DFT results

r²SCAN+D3(BJ) run on In7GaTe4Se4 (Pm), -1% uniaxial strain along [100] finished: volume = 32.0 Å3/atom
LAK run on WGeSi (I4mm), +1.5% biaxial strain in the (001) plane finished: volume = 14.8 Å3/atom